With PBEsol ΔSCF on r2SCAN+rVV10 geometries, we obtain for an N atom (in CH3N; bonded to C, and to 3 Mo of the surface) of the adsorbed product of the step NMe2* → NMe* + CH3* (earlier: NMe2 is adsorbed alone) on clean (110) surface of molybdenum (coverage 0.89 per nm²) (remark: its lab check passed, but had no case like this; the product may have lower forms) a N 1s BE (vs. EF, one-point calibration to experiment) of 397.59 eV.